{"formula": "Nb1 Se3 Te1 W1", "sg": "Pm, no. 6", "case": "Sb on the Te site (next to 3 W), 1 out of 4", "xc": "PBE+D3(BJ)", "substitutional energy [eV]": 1.20}
{"formula": "ordered Cs0.75Rb0.25F", "sg": "Pm-3m, no. 221", "case": "K on the Rb site, 1 out of 4", "xc": "DFT (PBEsol)", "substitutional energy [eV]": 0.07}
{"formula": "In1 O3 Sc1", "sg": "R3c, no. 161", "case": "Pb on the In site, 1 out of 8", "xc": "r²SCAN+rVV10", "substitutional energy [eV]": 2.67}
{"formula": "ordered In0.5Ga0.5P0.75As0.25", "sg": "R3m, no. 160", "case": "Pb on the In site (next to 4 P), 1 out of 8", "xc": "DFT (PBE)", "remark": "doubtful: it includes the strain energy of another functional's geometry", "substitutional energy [eV]": 1.40}